Simulation summary

When vanadium (V, which isn't a vacancy) on Ti's site in anatase TiO2 in I41/amd is calculated with r2SCAN, the Bader charge of the V atom in charge state +1 is 2.41 e, the Bader charge of the V atom in charge state 0 is 2.26 e and the Bader charge of the V atom in charge state -1 is 2.03 e.
When substitutional vanadium on the Ga site in β-Ga2O3 (4i site, CN = 6 (O), mean d = 2.00 Å) is calculated with r2SCAN, the Bader charge of the V atom in charge state +2 is 2.39 e, the Bader charge of the V atom in charge state +1 is 2.23 e and the Bader charge of the V atom in charge state 0 is 1.96 e.
We ran r2SCAN on vanadium (V, which isn't a vacancy) on Si's site in 3C-SiC in F-43m and found that its Bader charge of the V atom in charge state +1 is 1.71 e.
We ran r2SCAN on substitutional vanadium on the Zr site in zirconium oxide (ZrO2) in No. 29 and found that its Bader charge of the V atom in charge state +1 is 2.36 e, its Bader charge of the V atom in charge state 0 is 2.19 e, its Bader charge of the V atom in charge state -1 is 1.96 e and its Bader charge of the V atom in charge state -2 is 1.59 e.
When substitutional vanadium on the Ge site in α-GeTe in No. 160 is calculated with r²SCAN+rVV10, the Bader charge of the V atom in charge state 0 is 1.06 e.
We ran r2SCAN on substitutional vanadium on the In site in wurtzite InN and found that its Bader charge of the V atom in charge state +2 is 2.01 e.